First-principles data

Task: estimate the rev-vdW-DF2 result for adsorbed CH2NH on Al/Ni-terminated NiAl(110).
Answer: shortest C–Al bond length between adsorbate and surface 2.03 Å, shortest N–Al bond length between adsorbate and surface 1.92 Å, shortest N–Ni bond length between adsorbate and surface 1.99 Å, C–H bond distance in the adsorbate 1.10 Å, C–N bond distance in the adsorbate 1.49 Å and N–H bond distance in the adsorbate 1.02 Å

Q: What does rev-vdW-DF2//r2SCAN+rVV10 give for the reaction O-H* + AlMe2(OiPr) → O-AlMe2* + iPrOH (AlMe2(OiPr) = isopropoxodimethylaluminium) on amorphous SiO2 with 4.1 OH per nm² (1.45 nm² cell) (remark: not checked against measurements; one patch of a glass that a learned potential made; the slab has a lower form)?
A: The reaction energy before product desorption, relative to the separated reactants is -1.84 eV, the reaction energy from the separated reactants to the separated products is -0.99 eV and the energy cost of desorbing the volatile by-product is 0.85 eV.

Task: estimate the ωB97X-D3(BJ) result for gaseous TeCl(NMe2)⁻ (doublet, anion of: chloro(dimethylamido)tellurium).
Answer: Te–Cl interatomic distance 2.792 Å, Te–N interatomic distance 2.068 Å and Cl–Te–N valence angle 167 °

Q: What does r2SCAN + a Boltzmann size-effect model give for D88 Ti5Si3 (single-crystalline, (10-11) top surface, in-plane current with I ⟂ [-12-10], specularity parameter p = 0 at all surfaces) (remark: not checked against measurements; its bulk resistivity comes from a calculation that missed its lab check)?
A: The film resistivity ρ at t = 5 nm, T = 295 K is 76.1 μΩ·cm, the film resistivity ρ at t = 10 nm, T = 295 K is 62.2 μΩ·cm and the film resistivity ρ at t = 20 nm, T = 295 K is 55.2 μΩ·cm.

Task: estimate the ωB97M-V/C-PCM//B3LYP-D4 result for neutral aqueous hydrolysis of GaCl2(H2O)–SbH2 (a cluster mimicking GaSb) at the Ga–Sb bond (3 extra explicit H2O, pure water, hydrolysis reaction) (remark: this method missed its lab check; the change with temperature is unreliable; the metal has fewer neighbors than in many solids, so may react far more easily than its film; the metal may hold too few waters; ωB97M-V's barriers on metals are below measured ones).
Answer: lg(k/s⁻¹) per bond from Eyring theory in pure H2O at 80 °C -3.5 and lg(k/s⁻¹) per bond from Eyring theory in pure H2O at 160 °C -2.1

Task: estimate the r2SCAN+rVV10 result for NO2 on the hydroxylated (0001) face of alpha-phase Al2O3 bearing 15.3 bridging OH nm⁻² (adsorbed as the whole molecule, 0.73 per square nanometre).
Answer: total Bader charge summed over the adsorbate atoms, net of nuclear charge -0.08 e, vacuum energy level shift on adsorption 0.17 eV and adsorbate spin magnetic moment from Hirshfeld partitioning (absolute value) 0.94 μB

Q: What does HSE06 (relaxed in HSE06) give for the O-site F dopant in amorphous InGaZnO (In/Ga/Zn = 4/2/3) (O site originally coordinated by Ga (1.85 Å) and two In (2.09, 2.14 Å), EF at the CBM, referenced to ½F2 and ½O2) (remark: a learned potential made the glass; not checked against measurements; one site in one model)?
A: The charged-state formation energy (q = +1) is -1.04 eV and the charged-state formation energy (q = -1) is 0.25 eV.

Q: What does RPBE//r2SCAN+rVV10 give for the reaction Cu* + 2 Cl* + 2 HCOOH(g) → Cu vacancy + Cu(HCOO)2(g) + 2 HCl(g) at a top Cu atom (originally bonded to 4 Cl) on CuCl2(001) (1.67 nm² cell) (remark: r2SCAN+rVV10 missed its lab check on which materials etch; a lower magnetic state may exist; its electronic state is in doubt)?
A: The overall reaction energy per atom removed is 1.84 eV.

Task: estimate the LAK on r2SCAN geometries result for an H atom (neighbours Ga at 1.68 Å (which has 4 O), Zn at 1.83 Å (3 O); nearest O at 2.55 and 2.59 Å) at interstitial H (charge -1; as H on metal; nearest metals Ga at 1.7 Å, Zn at 1.8 Å, Ga at 3.1 Å, In at 3.4 Å and In at 3.5 Å) in low-density amorphous InGaZnO4 (4.75 g/cm³) (remark: such values missed their lab check, which had only other elements; a learned potential made the glass; usually not the lowest form at this charge).
Answer: ²H quadrupolar coupling constant (C_Q) 0.062 MHz and EFG tensor asymmetry 0.26

Task: estimate the ωB97M-V//ωB97X-D3(BJ) result for formation of the TaCl2⁻ product ion from gas-phase TaCl2(NH2)⁻ by NH2 loss (remark: not checked against measurements; a ground state's spin is unsure).
Answer: E_diss at 0 K 3.69 eV

Q: What does LDA on r2SCAN+rVV10 geometries give for Cd_Al substitutional defect at the 180° DW on (10-10) in wz-AlN (IDB* (zigzag) domain wall, total defect charge q = -1, one per 93 Å² of wall area) (remark: not checked against measurements; uncorrected for its images' field, which can attract the wall)?
A: The defect binding energy at the domain wall, where positive values favor binding is 0.038 eV and the magnitude of ΔE between the domains on either side of the wall is 0.000 eV.

Q: What does DFT-r2SCAN give for WSi2 (space group I4/mmm) (C11b structure, in biaxial tension in (110), equal strains in the plane, free along its normal) (remark: past the first instability in r2SCAN)?
A: The dilatation (V − V0)/V0 at ε_biaxial = 10% is 17.3 %, the dilatation (V − V0)/V0 at ε_biaxial = 12% is 20.9 %, the dilatation (V − V0)/V0 at ε_biaxial = 14% is 24.4 %, the dilatation (V − V0)/V0 at ε_biaxial = 16% is 27.9 % and the dilatation (V − V0)/V0 at ε_biaxial = 18% is 31.0 %.

Q: What does ωB97M-V without VV10//ωB97X-D3(BJ) give for gaseous Hf(OiPr)4 (name: tetraisopropoxohafnium)?
A: The permanent dipole moment is 0.25 D.

Q: What does rev-vdW-DF2//r2SCAN+rVV10 give for the reaction CH3* + H* → CH4(g) (recombinative desorption) at neighbouring atoms of two dimers in one row (Si-CH3 and Si-H) on otherwise bare Si(001)-(2×1) (periodic surface cell, 2.36 nm²) (remark: not checked against measurements)?
A: The reaction energy to the separated products is 1.35 eV, the reaction energy to the adsorbed products, before desorption is 1.18 eV and the energy needed to release the adsorbed product into the gas phase is 0.16 eV.

Task: estimate the DFT-r2SCAN result for O substituting for Ru in an off-center position in RuSi (space group Pm-3m) (remark: not checked against measurements).
Answer: relative formation energy of O (most stable site = 0) under extreme Ru-rich conditions, at which a native defect forms at no energy cost 0.00 eV, relative formation energy of O (most stable site = 0) under extreme Si-rich conditions, at which a native defect forms at no energy cost 0.00 eV and formation energy above that of the most favorable O site, for chemical potentials at the middle of their allowed range 0.00 eV

Q: What does RPBE ΔSCF on r2SCAN+rVV10 geometries give for a surface Ti atom (bonded to 5 N, and to Pt of the adsorbate; 0.2 Å above the adsorbate-free surface's top heavy atom) beside intact adsorbed Pt(MeCp)Me3 on bare TiN(100) (coverage 0.86 per nm²) (remark: its lab check passed, but had no case like this; partly dissociated, with a bond stretched by over 18%; its calibration, in a metal, may not carry over)?
A: The EB(Ti 2p3/2) (EF = 0, calibrated to one experimental line) is 455.36 eV.

Q: What does r2SCAN+rVV10 give for a SrTiO3–CaHfO3 perovskite superlattice with (111) orientation (alternating 2 and 2 cation planes, zero stress) (remark: not checked against measurements)?
A: The formation energy relative to 0.5 perovskite SrTiO3 + 0.5 perovskite CaHfO3 is 129.9 meV per formula unit.

Q: What does r2SCAN on r2SCAN+rVV10 geometries give for a surface Ru atom (bonded to 6 Al and 4 Ru, and to C and O of the adsorbate; 0.1 Å above the adsorbate-free surface's top heavy atom) beside intact adsorbed EtCOOH on bare RuAl(110) (coverage 1.00 per nm²)?
A: The atoms-in-molecules (AIM) charge on Ru in the ground state is -1.18 e and the net Bader charge of the core-ionized ruthenium atom, core-hole charge included is -1.17 e.

Q: What does scalar-relativistic ωB97M-V give for a neutral He atom interacting with a neutral Ru atom in vacuum (lowest electronic state found, head-on collision, vs. center-of-mass energy) (remark: not checked against measurements)?
A: The closest-approach distance at 1000 eV is 0.2678 Å and the closest-approach distance at 3000 eV is 0.1505 Å.

Task: estimate the RPBE//rev-vdW-DF2 result for the elementary step hfac* + N2H4* → H(hfac)* + NH2NH* over Rh(111) (Hhfac: hexafluoroacetylacetone (enol), hfac: hexafluoroacetylacetonate) (remark: the saddle has no imaginary mode on a rigid slab; a lower minimum lies just before the saddle; the top lies below the separated reactants or products).
Answer: activation energy relative to the separately adsorbed reactants -0.01 eV

Task: estimate the HSE06 on r2SCAN+rVV10 geometries result for polar orthorhombic (Pca21) ZrO2 with In on 12.5% of the cation sites and Ta on 12.5% of the cation sites (stress-free, one quasi-random Zr24In4Ta4O64 cell, uniform polarization reversal through the tetragonal structure) (remark: not checked against measurements).
Answer: barrier height for polarization switching 47.6 meV per formula unit

Q: What does r2SCAN+rVV10 give for wurtzite AlN with Mg on 8.33% of the cation sites and Si on 8.33% of the cation sites (stress-free, one quasi-random Al40Mg4Si4N48 cell, uniform polarization reversal through the layered hexagonal structure) (remark: not checked against measurements)?
A: The barrier height for polarization switching is 220.4 meV per formula unit, the relative energy of the reversed state (initial state = 0, dopants not redistributed) is 2.1 meV per formula unit and the spontaneous polarization Ps (half the switched charge along c) is 135.2 μC/cm2.

Q: What does ωB97M-V//r2SCAN+rVV10 give for the reaction Ga(CH3)3(g) → Ga(CH3)2* + CH3* (dissociative adsorption; Ga(CH3)2 goes to the N rest atom and CH3 to the Ga adatom) at an adatom and the nearest rest atom (bare Ga and bare N) on clean GaN(000-1)-(2×2) with Ga adatoms (periodic surface cell, 1.05 nm²) (remark: r2SCAN+rVV10 missed its lab check on barriers)?
A: The Ea from the adsorbed state is 0.03 eV, the ETS − E(separated reactants) is -2.44 eV and the reverse activation energy is 1.41 eV.

Q: What does PBE0-D3(BJ)//ωB97X-D3(BJ) give for the gas-phase dissociative ionization e⁻ + SnMe3(dmae) → SnMe2(dmae) + CH3⁺ + 2 e⁻ (dmae: 2-dimethylaminoethoxo) (remark: not checked against measurements)?
A: The thermodynamic threshold (T = 0 K) is 12.67 eV.

Q: What does ωB97M-V//ωB97X-D3(BJ) give for Br⁻ formation from gaseous RuOBr by electron-induced ion-pair dissociation, leaving RuO⁺ (remark: not checked against measurements; a ground state's spin is unsure)?
A: The thermodynamic threshold (T = 0 K) is 8.15 eV.

Task: estimate the HISS + one-dimensional multiphonon theory with HSE06 coupling result for Cr on In's site in bixbyite In2O3 (space group Ia-3) (on the In site with 6 O neighbours at a mean 2.19 Å, net spin 2 μB at charge +1 and 3 μB at charge 0, in a metastable form at charge 0) (remark: other routes probably dominate; such values missed their lab check badly, and real capture can be far faster).
Answer: direct MPE electron capture cross section at room temperature (initial charge +1) 4.9e-18 cm²

Task: estimate the r2SCAN+rVV10 result for the TaC(100)-supported Rh_6 cluster (bare support) (most stable configuration found, no reaction with the surface) (remark: this method missed its lab check; a larger cell may hold a lower, longer shape).
Answer: Eb = [n E_adatom/slab − E_cluster/slab − (n − 1) E_slab]/n 0.53 eV, energy cost of splitting off one atom as an isolated adatom 0.71 eV, energy per atom relative to the bulk metal 0.53 eV, energy released per atom on forming the adsorbed cluster from free gas-phase atoms (positive if exothermic) 5.25 eV, energy to split into supported clusters of 4 and 2 atoms 0.66 eV and energy to split into supported clusters of 3 and 3 atoms 0.53 eV

Q: What does RPBE ΔSCF on r2SCAN+rVV10 geometries give for a C atom (in C4O4W; bonded to O and W; one of 3 alike) of reacted W(CO)6 (split into C4O4W (on Ir) and 2 × CO (on Ir)) on bare Ir(111) slab (adsorbed at an areal density of 0.98/nm²) (remark: its lab check passed, but had no case like this; other products may be lower)?
A: The EB(C 1s) (EF = 0, calibrated to one experimental line) is 285.30 eV.

Task: estimate the optB88-vdW//r2SCAN+rVV10 result for the reaction RuO4 → RuO3* + O* on W(110) (clean surface) (simulation cell cross-section 1.13 nm²) (remark: not checked against measurements; other bonds change too).
Answer: reaction energy before product desorption, relative to the separated reactants -9.55 eV

Task: estimate the DFT-HSE06 result for As at the Hf position in baddeleyite-type HfO2 (charge 0, spin 1/2, about C1 symmetry, nucleus: O with 3 Hf at 2.09 to 2.20 Å and 1 As at 2.40 Å, 2.4 Å from the atom with the most spin) (remark: this charge is never the stable one).
Answer: integrated p spin density inside the atomic PAW sphere 0.048 electrons

Task: estimate the rev-vdW-DF2 result for the band of the N-H stretch of hydrogen-bonded NH bonded to two Si (one mode per cell) at the reacting site after the step N-H* + SiMe3(NMe2) → N-SiMe2(NMe2)* + CH4 on β-Si3N4(0001) covered with NH2 (6.0 nm⁻²) and NH (6.0 nm⁻²) (supercell cross-section 1.5 nm²) (remark: such values missed their lab check in r2SCAN+rVV10; the product may have lower forms).
Answer: band position (harmonic approximation) 3203 cm⁻¹

Q: What does ωB97X-D3(BJ) give for gaseous FeOF2 (name: difluorooxoiron)?
A: The harmonic vibrational wavenumber (mode 1 of 6, in increasing order) is 157 cm⁻¹, the harmonic vibrational wavenumber (mode 2 of 6, in increasing order) is 203 cm⁻¹, the harmonic vibrational wavenumber (mode 3 of 6, in increasing order) is 229 cm⁻¹, the harmonic vibrational wavenumber (mode 4 of 6, in increasing order) is 651 cm⁻¹, the harmonic vibrational wavenumber (mode 5 of 6, in increasing order) is 786 cm⁻¹ and the harmonic vibrational wavenumber (mode 6 of 6, in increasing order) is 976 cm⁻¹.